Computed values

monoclinic HfO2, La_Hf-F_O pair, charge +1, spin 1/2, on the O site with 3 Hf at a mean 2.08 Å, about C1 symmetry, nucleus: Hf with 7 O at 2.02 to 2.28 Å, 3.92 Å from the atom with the most spin
functional: r2SCAN on HSE06 geometries
remark: the isotropic part lacks core polarization
isotropic component of the ¹⁷⁷Hf hyperfine tensor: 1.55 MHz
dipolar ¹⁷⁷Hf hyperfine coupling constant T (A∥ = a_iso + 2T): 3.33 MHz

one Ni atom inserted into a silicon-rich a-SiN:H network containing 13% hydrogen, net charge 0, mean of the cells
functional: PBEsol on r2SCAN geometries
remark: not checked against measurements; the glass is a bond-switching model
migration barrier over 10 Å from the lowest-energy site: 2.18 eV

N2 on C6H6/Mo(110) at a precoverage of 1.7 C6H6/nm², A = 1.75 nm²
functional: rev-vdW-DF2
remark: this method missed its lab check on clean surfaces; the clean surface's cell may differ in width
change in adsorbate binding energy from the clean surface (positive = weakened, negative = strengthened): -0.04 eV

unsupported (111) nanosheet comprising 6 cationic layers of m-Hf0.5Zr0.5O2 (P21/c), Hf and Zr in alternate planes, bare, doped with 1 Ge for Hf per 49 Å² cell, dopants in the outermost cation layer
functional: LDA on r2SCAN+rVV10 geometries
remark: not checked against measurements; includes a lasting rearrangement of the host
solution energy (rutile GeO2 consumed, monoclinic HfO2 formed): 0.181 eV per Ge
change in E_vac(dopant side) − E_vac(far side) due to doping: 0.37 eV

TiSi2(001) (Strukturbericht C54, clean surface), surface Ti atom (bonded to 5 Si, and to 2 C of the adsorbate; level with the adsorbate-free surface's top heavy atom) beside intact adsorbed Mo(CO)6, areal coverage of 0.64 per square nanometer
functional: RPBE ΔSCF on r2SCAN+rVV10 geometries
remark: its lab check passed, but had no case like this; the thin slab distorts; the surface is metastable, as it has a lower form; its calibration, in a metal, may not carry over; at best metastable, as a reacted form is lower
Ti 2p3/2 BE (vs. EF, one-point calibration to experiment): 454.05 eV

O on the N site at the (10-11) twin boundary in WC-type TaN, areal solute density 1/0.90 nm⁻²
functional: DFT (r2SCAN)
remark: not checked against measurements
change in ideal work of separation per segregant atom, Rice-Wang thermodynamic model, segregant at its most favourable site on either fracture surface (negative if embrittling): -1.27 eV
change in ideal work of separation per area, solute in its most stable free-surface site on either side: -0.23 J/m2
E(solute at its most stable site on either fracture surface) − E(solute substituted in bulk TaN): -1.94 eV

amorphous InGaO_x (In/Ga = 1/1), O atom (bonded to 1 In and 2 Ga; 3.71 Å from the defect) at interstitial H (charge -1; as a hydroxyl; nearest metals In at 2.4 Å, Ga at 2.6 Å, In at 2.8 Å, Ga at 3.1 Å and Ga at 3.3 Å)
functional: LAK on r2SCAN geometries
remark: such values missed their lab check; a learned potential made the glass; metals trap two of the electrons, and in HSE06 such forms are almost never as stable as charge +1
nuclear quadrupole coupling constant C_Q of ¹⁷O: 4.73 MHz

zinc-blende SiC, Au_Si, spin magnetic moments of 3 and 2 μB in charge states 0 and -1, respectively
functional: DFT (r2SCAN)
remark: the spin is unsure; such values missed their lab check
E_rel (q = 0, from the q = -1 geometry): 0.23 eV
mean number of phonons emitted (Huang–Rhys factor) on relaxing in charge state 0 from the charge -1 geometry: 4.9
energy of the effective phonon mode at charge 0, 1D configuration coordinate for the 0/-1 transition: 36 meV
E_rel (q = -1, from the q = 0 geometry): 0.23 eV
mean number of phonons emitted (Huang–Rhys factor) on relaxing in charge state -1 from the charge 0 geometry: 4.6
energy of the effective phonon mode at charge -1, 1D configuration coordinate for the 0/-1 transition: 37 meV